Computed values

Ag1 Al1 Zr2 [P4/mmm] | DFT (r2SCAN) | ρ(300 K) 34.7 μΩ·cm
Cu1 Mg1 Zr4 [P4/mmm] | DFT-PBEsol | ρ(300 K) 62.6 μΩ·cm
C2 Hf3 N1 [I4/mmm] | DFT (r2SCAN) | ρ(300 K) 12.7 μΩ·cm
ZrMo2Si6 [C222] | DFT-PBEsol (remark: doubtful) | ρ(300 K) 72.7 μΩ·cm
Al3 Co1 Cu1 Ni1 [P3m1], biaxially strained by +1.6% in the (11-20) plane, cell otherwise fixed | DFT (r2SCAN) | ρ(300 K) 9.3 μΩ·cm
Ag2 Ba1 In1 Mg1 [I-4m2] | DFT (r2SCAN) | ρ(300 K) 22.1 μΩ·cm
Mo2 Nb1 Ti1 [Imm2], in the unit cell of NbWMo2 | DFT-PBEsol | ρ(300 K) 13.0 μΩ·cm
Al4 Nb2 Sc1 [I4/mmm] | DFT-PBEsol | ρ(300 K) 25.1 μΩ·cm
Mo1 N4 Nb2 Ti1 [Pmm2] | DFT-PBEsol | ρ(300 K) 24.0 μΩ·cm
Al1 Co6 P4 [P-6m2] | DFT-PBEsol | ρ(300 K) 69.5 μΩ·cm
Ta2W3CN4 [P-6m2], on the lattice of Ta2Nb3CN4 | DFT-PBEsol | ρ(300 K) 139.4 μΩ·cm
Ga1 Nb1 Ni6 [P4/mmm] | DFT-PBEsol | ρ(300 K) 18.3 μΩ·cm